Computed values

- orthorhombic Y₃Zn₃Ge (yttrium zinc germanide) [Imm2]: r2SCAN AFM ordering temperature (T_N) 87 K
- RbMnH3 [P63/mmc]: r2SCAN (remark: With all its spins parallel, the crystal lies 34 meV per spin above this order in r2SCAN, which is far less than in the model. So its spins don't follow the model, and none of these values can be relied on) AFM ordering temperature (T_N) 89 K
- orthorhombic iron oxyfluoride (FeOF) [Pnma]: r2SCAN AFM ordering temperature (T_N) 381 K, mean-field transition temperature T_MF 883 K [expt.: FeOF (P42/mnm): Néel temperature 315 K]
- orthorhombic Ti₂MnSi₂ (titanium manganese silicide) [Immm]: r2SCAN AFM ordering temperature (T_N) 549 K, mean-field transition temperature T_MF 752 K, minimum magnon velocity v_min 39 km/s